Computed values

AgTaO3 (space group R-3c, #167), neutral Ag vacancy (VAg), 40-site supercell
functional: PBE0
theoretical occupied-unoccupied gap: 0.000 eV
total magnetization of the cell: 1 μ_B
maximum atom-resolved spin moment: 0.109 μ_B

PdSnS (space group P213, #198), neutral Sn vacancy (VSn), 24-site supercell
functional: SOGGA
theoretical occupied-unoccupied gap: 0.000 eV